Formula	Symmetry	System	experiment	Functional	Remark	Result
orthorhombic PtGeTe	#29	-	-	r²SCAN+rVV10	-	calculated Eg 0.2 eV
full-Heusler Ga₂CoMn	-	-	-	DFT (r2SCAN)	-	shear modulus 28 GPa; Young's modulus of elasticity 80 GPa
monoclinic Sr₂SiS₄	#11	-	density = 3.18 g/cm³ (monoclinic, direct density measurement)	DFT (r2SCAN)	-	crystallographic density Dx 3.19 g/cm³; cohesion energy 4.69 eV per atom
monoclinic ScFeCs₂O₄	#7	-	-	r²SCAN+U	-	average volume per atom 20 Å³ per atom
rhombohedral Ca₃C₆ICl₅	#160	-	-	r²SCAN+rVV10	-	crystallographic density Dx 2.57 g/cm³; E_hull (compound itself excluded from the hull) 29 meV/atom; cohesion energy 5.62 eV per atom; DOS(EF) 0.00 per eV per atom
orthorhombic Mg₁₀Ba₃Cs₄P₁₀	#38	-	-	LAK	-	crystallographic density Dx 3.35 g/cm³; E_hull (compound itself excluded from the hull) 32 meV/atom
Ba2NiTcO6	P63mc	-	-	DFT (r2SCAN)	-	calculated smallest direct gap 0.10 eV
tetragonal TiBa₂LiN₃	#129	-	-	DFT (r2SCAN)	-	average volume per atom 17 Å³ per atom
orthorhombic Bi₂Ni	#57	-	-	r²SCAN+rVV10	-	enthalpy of formation 0.0 eV per atom
monoclinic CoTl₂I₄	#4	-	-	r²SCAN+U+rVV10	-	crystallographic density Dx 5.97 g/cm³; E_hull (compound itself excluded from the hull) -4 meV/atom
tetragonal Cu₄Rb₄Br₇Cl₄	#123	non-spin-polarized	-	r²SCAN+rVV10	-	shear modulus 15.2 GPa; Young's modulus of elasticity 39.4 GPa
ReOs3B	P-3m1	-	-	DFT (r2SCAN)	-	average volume per atom 13 Å³ per atom
monoclinic Nb₂RuCsS₃	#6	-	-	r²SCAN+rVV10	-	K0 36 GPa
hexagonal Bi₆ZnMn₆	#189	-	-	DFT (r2SCAN)	-	enthalpy of formation 0.0 eV per atom
Gd2CdGe2	P4/mbm	-	-	DFT (r2SCAN)	-	enthalpy of formation -0.8 eV per atom
orthorhombic Cr₂TeSeI	#62	-	-	DFT (r2SCAN)	the magnetic order is undecided	magnetic moment per atom 1.4 μ_B/atom